crystal, space group, system, theory, remark, result
free pair of neutral ruthenium and rhodium atoms, -, "lowest state found, E(AB) − E(A) − E(B)", scalar-relativistic MP2, not checked against measurements, interaction energy at a separation of 0.9 Å 316.2 eV; interaction energy at a separation of 1 Å 187.0 eV; interaction energy at a separation of 1.1 Å 110.7 eV; interaction energy at a separation of 1.2 Å 64.62 eV; interaction energy at a separation of 1.3 Å 36.32 eV
Y2Ni12As7, "P-6, hexagonal", r2SCAN-relaxed structure, r2SCAN + SOC, -, average Fermi velocity 2.19 ×10⁵ m/s